Simulation summary

r2SCAN meta-GGA predicts that NaMnSb (space group P4/nmm) has a Mn 3d orbital occupancy per atom of 5.5, an occupied Mn 3d band center relative to the valence band maximum of -3.18 eV, a Sb 5s orbital occupancy per atom of 1.7, an occupied Sb 5s band center relative to the valence band maximum of -9.16 eV, a Sb 5p orbital occupancy per atom of 4.5 and an occupied Sb 5p band center relative to the valence band maximum of -2.18 eV. r2SCAN+rVV10 predicts that Ga2SbOCl7 (space group P2_1/m) has a Sb 5p orbital occupancy per atom of 1.6, an occupied Sb 5p band center relative to the valence band maximum of -2.89 eV, an O 2p orbital occupancy per atom of 4.9, an occupied O 2p band center relative to the valence band maximum of -3.13 eV, a Cl 3p orbital occupancy per atom of 5.3 and an occupied Cl 3p band center relative to the valence band maximum of -1.46 eV. r2SCAN meta-GGA gives rock-salt zirconium monocarbide (space group Fm-3m) a Zr 4d orbital occupancy per atom of 2.7, a C 2p orbital occupancy per atom of 3.3 and a barycentre of the filled part of the C 2p band referenced to the Fermi energy of -2.57 eV. r2SCAN meta-GGA predicts that BaCuZnGa2 (space group I-4m2) has a Ba 5p orbital occupancy per atom of 6.0, a barycentre of the filled part of the Ba 5p band referenced to the Fermi energy of -13.29 eV, a Cu 3d orbital occupancy per atom of 9.7, a barycentre of the filled part of the Cu 3d band referenced to the Fermi energy of -2.92 eV, a Zn 3d orbital occupancy per atom of 10 and a barycentre of the filled part of the Zn 3d band referenced to the Fermi energy of -7.39 eV. r2SCAN meta-GGA predicts that Fe6Ga2Al (space group C2/m) has an Al 3p orbital occupancy per atom of 2.5 and a barycentre of the filled part of the Al 3p band referenced to the Fermi energy of -3.98 eV. r2SCAN meta-GGA predicts that Ni2PdPtTe6 (space group R3) has a Ni 3d orbital occupancy per atom of 8.9, a barycentre of the filled part of the Ni 3d band referenced to the Fermi energy of -2.14 eV, a Pd 4d orbital occupancy per atom of 9.2, a barycentre of the filled part of the Pd 4d band referenced to the Fermi energy of -3.68 eV, a Pt 5d orbital occupancy per atom of 8.9 and a barycentre of the filled part of the Pt 5d band referenced to the Fermi energy of -4.08 eV. r2SCAN meta-GGA predicts that Y2CoIr4Si3 (space group P-4m2) has a Si 3p orbital occupancy per atom of 2.9 and a barycentre of the filled part of the Si 3p band referenced to the Fermi energy of -4.42 eV. r2SCAN+rVV10 gives elpasolite Cs2LiYCl6 (space group Fm-3m) a Cs 5p orbital occupancy per atom of 6.0, an occupied Cs 5p band center relative to the valence band maximum of -5.73 eV, an Y 4d orbital occupancy per atom of 1.7, a Cl 3p orbital occupancy per atom of 5.6 and an occupied Cl 3p band center relative to the valence band maximum of -1.09 eV. r2SCAN meta-GGA predicts that Y3NiGa2 (space group Pnma) has an Y 4d orbital occupancy per atom of 2.0, a barycentre of the filled part of the Y 4d band referenced to the Fermi energy of -1.72 eV, a Ni 3d orbital occupancy per atom of 8.8, a barycentre of the filled part of the Ni 3d band referenced to the Fermi energy of -1.95 eV, a Ga 4s orbital occupancy per atom of 1.2 and a barycentre of the filled part of the Ga 4s band referenced to the Fermi energy of -6.31 eV. r2SCAN meta-GGA gives Mg2IrAu (space group P4/mmm) an Ir 5d orbital occupancy per atom of 8.6, a barycentre of the filled part of the Ir 5d band referenced to the Fermi energy of -2.30 eV, an Au 5d orbital occupancy per atom of 9.8 and a barycentre of the filled part of the Au 5d band referenced to the Fermi energy of -5.48 eV. r2SCAN meta-GGA predicts that ZrPt9Ga2 (space group P4/mmm) has a Zr 4d orbital occupancy per atom of 2.9, a barycentre of the filled part of the Zr 4d band referenced to the Fermi energy of -3.78 eV, a Pt 5d orbital occupancy per atom of 8.9, a barycentre of the filled part of the Pt 5d band referenced to the Fermi energy of -3.51 eV, a Ga 4s orbital occupancy per atom of 1.3 and a barycentre of the filled part of the Ga 4s band referenced to the Fermi energy of -6.91 eV. r2SCAN+rVV10 gives LiNbBr6 (space group R-3) a Nb 4d orbital occupancy per atom of 3.6, a Br 4p orbital occupancy per atom of 5.3 and an occupied Br 4p band center relative to the valence band maximum of -1.79 eV. r2SCAN meta-GGA predicts that Ba3Y2Cu2PtO10 (space group C2/m) has a Pt 5d orbital occupancy per atom of 7.6, an occupied Pt 5d band center relative to the valence band maximum of -3.91 eV, an O 2p orbital occupancy per atom of 5.1 and an occupied O 2p band center relative to the valence band maximum of -2.72 eV. r2SCAN meta-GGA gives SrHAsO4 (space group P2/c) a H 1s orbital occupancy per atom of 0.4, an occupied H 1s band center relative to the valence band maximum of -6.55 eV, an As 4s orbital occupancy per atom of 0.5, an occupied As 4s band center relative to the valence band maximum of -8.28 eV, an As 4p orbital occupancy per atom of 1.2 and an occupied As 4p band center relative to the valence band maximum of -4.45 eV. r2SCAN meta-GGA gives NiPt2Zn3 (space group P-3m1) a Ni 3d orbital occupancy per atom of 9.0, a barycentre of the filled part of the Ni 3d band referenced to the Fermi energy of -1.72 eV, a Pt 5d orbital occupancy per atom of 9.3, a barycentre of the filled part of the Pt 5d band referenced to the Fermi energy of -3.75 eV, a Zn 3d orbital occupancy per atom of 10 and a barycentre of the filled part of the Zn 3d band referenced to the Fermi energy of -7.56 eV. r2SCAN meta-GGA gives Pu2RhCu3 (space group R-3m) a Cu 3d orbital occupancy per atom of 9.7 and a barycentre of the filled part of the Cu 3d band referenced to the Fermi energy of -3.34 eV. r2SCAN meta-GGA predicts that YTaB4 (space group P6/mmm) has an Y 4d orbital occupancy per atom of 2.2, a barycentre of the filled part of the Y 4d band referenced to the Fermi energy of -3.31 eV, a Ta 5d orbital occupancy per atom of 3.8, a barycentre of the filled part of the Ta 5d band referenced to the Fermi energy of -4.59 eV, a B 2p orbital occupancy per atom of 2.5 and a barycentre of the filled part of the B 2p band referenced to the Fermi energy of -5.15 eV. r2SCAN+U gives Li4CrNbO6 (space group C2) a Cr 3d orbital occupancy per atom of 4.1, an occupied Cr 3d band center relative to the valence band maximum of -2.06 eV, a Nb 4d orbital occupancy per atom of 2.6, an occupied Nb 4d band center relative to the valence band maximum of -4.67 eV, an O 2p orbital occupancy per atom of 5.1 and an occupied O 2p band center relative to the valence band maximum of -3.07 eV. r2SCAN+rVV10 gives C10H14N2O5 (space group P1) a C 2p orbital occupancy per atom of 2.6, an occupied C 2p band center relative to the valence band maximum of -5.28 eV, a H 1s orbital occupancy per atom of 0.6, an occupied H 1s band center relative to the valence band maximum of -5.44 eV, an O 2p orbital occupancy per atom of 4.7 and an occupied O 2p band center relative to the valence band maximum of -3.38 eV. r2SCAN meta-GGA gives YPt2Cu3 (space group P6/mmm) an Y 4d orbital occupancy per atom of 2.0, a barycentre of the filled part of the Y 4d band referenced to the Fermi energy of -3.21 eV, a Pt 5d orbital occupancy per atom of 9.2, a barycentre of the filled part of the Pt 5d band referenced to the Fermi energy of -3.35 eV, a Cu 3d orbital occupancy per atom of 9.7 and a barycentre of the filled part of the Cu 3d band referenced to the Fermi energy of -2.91 eV. r2SCAN meta-GGA gives TaFeIrZn (space group F-43m) a Ta 5d orbital occupancy per atom of 4.2, a barycentre of the filled part of the Ta 5d band referenced to the Fermi energy of -3.08 eV, a Fe 3d orbital occupancy per atom of 6.9, a barycentre of the filled part of the Fe 3d band referenced to the Fermi energy of -2.16 eV, an Ir 5d orbital occupancy per atom of 8.1 and a barycentre of the filled part of the Ir 5d band referenced to the Fermi energy of -3.51 eV. r2SCAN meta-GGA predicts that HfMnGa (space group P6_3/mmc) has a Ga 4p orbital occupancy per atom of 2.7 and a barycentre of the filled part of the Ga 4p band referenced to the Fermi energy of -2.84 eV. r2SCAN meta-GGA gives Y2In3Ga2 (space group Cmmm) a Ga 4s orbital occupancy per atom of 1.0, a barycentre of the filled part of the Ga 4s band referenced to the Fermi energy of -7.07 eV, a Ga 4p orbital occupancy per atom of 2.4 and a barycentre of the filled part of the Ga 4p band referenced to the Fermi energy of -2.76 eV. r2SCAN+rVV10 gives Sn(BF4)F (space group Cc) a Sn 5s orbital occupancy per atom of 1.8, an occupied Sn 5s band center relative to the valence band maximum of -2.62 eV, a Sn 5p orbital occupancy per atom of 0.8, an occupied Sn 5p band center relative to the valence band maximum of -3.42 eV, a B 2p orbital occupancy per atom of 0.8 and an occupied B 2p band center relative to the valence band maximum of -6.44 eV.